Experiment gives SrTiO3 (Pm-3m) a band gap of 3.2 eV (cubic perovskite). DD-RSH-CAM predicts that cubic strontium titanium oxide has a computed largest energy gap near the Fermi level of 4.358 eV and a computed HOMO-LUMO gap of 4.358 eV.